HSE06 gives cubic K$_{2}$TiTeO$_{6}$ (space group Fm$\bar{3}$m) (same cell size and shape as K$_{2}$HfTeO$_{6}$) a calculated VBM–CBM gap of 2.32 eV.
PBEsol+DMFT predicts that monoclinic Sc$_{2}$VPd$_{3}$ (space group P2/m) has a max. long-lived d moment (PM state) of 3.255 μ_B and a maximum equal-time d-shell moment of 3.456 μ_B.
PBEsol predicts that tetragonal AgCuCdSnTe$_{4}$ (space group I$\bar{4}$) has an atomic volume of 31.1 Å^3/atom.
r2SCAN gives Li4BaAs2 (space group R-3m) an atomic volume of 20.6 Å^3/atom.
r2SCAN predicts that Hf3TaCN3 (space group Pm-3m) (on the lattice of Hf3ZrCN3) has a density of states within about 0.2 eV of the Fermi energy of 0.307 states/eV per atom.
r2SCAN predicts that trigonal CoAg$_{3}$C$_{6}$N$_{6}$ (space group P$\bar{3}$1m) has a min. optical phonon freq. at Γ (imag. as negative) of 41.21 cm-1, an average high-frequency dielectric constant of 3.252, a zero-frequency electronic refractive index (directional average) of 1.803 and a birefringence (n$_{e}$ − n$_{o}$) of 0.138.
PET-OMat-S+D3(BJ) (machine-learned potential) gives SrCdAsI (space group R-3m) a min. optical phonon freq. at Γ (imag. as negative) of 27.10 cm-1.
PBEsol predicts that cubic Sr$_{2}$AlAsO$_{6}$ (space group Fm$\bar{3}$m) has an enthalpy of formation of -2.54 eV per atom.
HSE06+D3 predicts that monoclinic Ir$_{2}$SeSF$_{2}$ (space group Pm) has a calculated VBM–CBM gap of 2.43 eV.
LDA predicts that trigonal In$_{3}$NAs$_{2}$ (space group P3m1) (ε$_{biax}$ = -2% in the (10$\bar{1}$0) plane) has a calculated VBM–CBM gap of 0.00 eV.
r2SCAN gives hexagonal WRu$_{3}$ (space group P6$_{3}$/mmc) an atomic volume of 14.0 Å^3/atom.
r2SCAN gives hexagonal Li$_{2}$Ca$_{2}$SbBi (space group P$\bar{6}$m2) an electron band mass of 0.41 m_e.
r2SCAN gives trigonal Li$_{2}$SnSTe$_{2}$ (space group P3m1) a min. optical phonon freq. at Γ (imag. as negative) of 29.89 cm-1.
G0W0+BSE predicts that MgO has a BSE refractive index at 589 nm of 1.750. In the lab, it shows a refractive index of 1.736 (fcc, at 589 nm).
PET-OMAD-S (machine-learned potential) gives cubic GaB$_{3}$N$_{4}$ (space group P$\bar{4}$3m) an atomic volume of 7.1 Å^3/atom.
PBEsol predicts that tetragonal TiTaNbAl$_{5}$ (space group P4/mmm) (remark: without LO-TO splitting) has a highest-frequency Γ mode without LO–TO splitting of 332 cm-1.